First-principles data

Compound, Space group, Functional, Re(ε) at 633 nm, ε2 at 633 nm
tetragonal Ti5MoIr4, "P4/mmm, no. 123", r²SCAN, 3.0, 25
tetragonal Y2TaRh4Ge3, "P-4m2, no. 115", r²SCAN, 3.4, 17
cubic Mg6AlO8, "Fm-3m, no. 225", r²SCAN, 0.88, 0.49
tetragonal Pd15Cu4In, "P4/mmm, no. 123", r²SCAN, -12, 18
monoclinic Y2Mg3Ag2, "C2/m, no. 12", r²SCAN, -9.2, 15
rhombohedral La2Ni3Ir, "R-3m, no. 166", r²SCAN, -1.4, 19
tetragonal PtInGe, "P4/nmm, no. 129", r²SCAN, -12, 14
tetragonal Mg2WRh3, "P4/mmm, no. 123", r²SCAN, -8.4, 23
hexagonal IrZn, "P-6m2, no. 187", r²SCAN, -0.63, 14
monoclinic Y6SbP2S3, "C2/m, no. 12", r²SCAN, 3.0, 2.5
orthorhombic Y3Au2Zn3, "Cmcm, no. 63", r²SCAN, -10, 10
TiNiC, P-62m, r²SCAN, 3.7, 20